Ba2CaIn2P4 [C2/m] (at 300 K) was studied in r²SCAN+rVV10, where its cubic anharmonicity of the forces at classical thermal amplitudes as a percentage of the harmonic term equals 20, its 100 × τ_4ph⁻¹/τ_total⁻¹ for heat-carrying modes equals 8 and its percentage of lattice thermal conductivity from wave-like tunnelling equals 5.